Computed values

## amorphous SiO2 with 4.1 OH per nm², reaction O-H* + (O)2Si(OEt)2* → (O)3Si(OEt)* + EtOH (later ligand exchange; following O-H* + Si(OEt)4 → O-Si(OEt)3* + EtOH and then O-H* + O-Si(OEt)3* → (O)2Si(OEt)2* + EtOH; the grafted Si is bonded to two O of the surface), 1.45 nm² cell
RPBE//r2SCAN+rVV10 results
remark: r2SCAN+rVV10 missed its lab check on barriers; may be largely strain; one patch of a glass that a learned potential made
E_act: 2.07 eV
barrier for the back reaction of the adsorbed products: 1.14 eV

## clean Si(111)-2×2 with adatoms, reaction BCl3(g) → BCl2* + Cl* (dissociative adsorption; BCl2 goes to the Si rest atom and Cl to the Si adatom) at an adatom and the nearest rest atom (bare Si and bare Si), periodic cell with a 1.54 nm² cross section
HSE06-D3(BJ)//r2SCAN+rVV10 results
remark: r2SCAN+rVV10 missed its lab check on barriers
E_act (adsorbed reactants → TS): 0.22 eV
energy of the activated complex with the isolated reactants taken as zero: -1.34 eV
reverse activation energy: 0.99 eV

## amorphous Al2O3 with 7.2 OH per nm², reaction SiMe(NMe2)3 → SiMe(NMe2)2* + NMe2* (SiMe(NMe2)3 = tris(dimethylamino)(methyl)silane), 1.11 nm² cell
rev-vdW-DF2//r2SCAN+rVV10 results
remark: r2SCAN+rVV10 missed its lab check on barriers; a lower path may exist; one patch of a glass that a learned potential made; the slab has a lower form
surface reaction barrier starting from the adsorbed state: 1.76 eV
transition-state level, with the zero of energy at the separated reactants: 0.76 eV

## β-Si3N4(0001) with 6.0 F and 6.0 NH per nm², etch step (*N)2SiF2 + HF(g) → (*N)SiF3 + *NH (HF breaking the Si-N back bond; once the site has reacted with 1 HF; the site also has a dative bond to *NH2), 1.50 nm² cell
HSE06-D3(BJ)//r2SCAN+rVV10 results
remark: r2SCAN+rVV10 missed its lab check on barriers; a lower adsorbed state, with the proton already passed, may exist
E_act (adsorbed reactants → TS): 1.07 eV

## bare m-HfO2(-111) surface, etch step CF3I(g) → CF3 (on 1 Hf and 1 O) + I (on 2 Hf) (CF3I breaking its C-I bond), lateral cell area of 1.31 nm²
rev-vdW-DF2//r2SCAN+rVV10 results
remark: not checked against measurements
E(TS) − E(adsorbed state): 1.78 eV
relative energy of the transition state, with the separated reactants as zero: 1.24 eV
reverse activation energy: 3.73 eV
overall barrier height, max(Ej − Ei) for state j after state i: 1.78 eV

## otherwise H-covered Si(001)-2×1, reaction GeH3* + H* → GeH2* + H2(g) (elimination from an adsorbed fragment; the group's H leaves with the other site's H) at neighbouring atoms of two dimers in one row (Ge-GeH3 and Ge-H), 2.36 nm² cell
r2SCAN+rVV10 results
remark: not checked against measurements
E_act: 2.17 eV
activation energy of the reverse reaction starting from an intermediate: 1.33 eV